{"formula": "SrTiO3", "sg": "P4mm", "xc": "GGA-PBE", "calculated minimum vertical band gap [eV]": 2.353, "measured": "SrTiO3 (cubic perovskite, Pm-3m): smallest direct gap 3.75 eV"}
{"formula": "AlB3N4", "sg": "Pmm2", "case": "at 1.5 GPa", "xc": "PBEsol+D3(BJ)", "calculated minimum vertical band gap [eV]": 2.604}
{"formula": "gallium(II) telluride (GaTe)", "case": "isolated sheet, isotropic in-plane strain of +3%", "xc": "HSE", "calculated minimum vertical band gap [eV]": 2.060}
{"formula": "MgCdZnO3", "sg": "P3m1", "xc": "GGA-PBEsol", "calculated minimum vertical band gap [eV]": 1.041}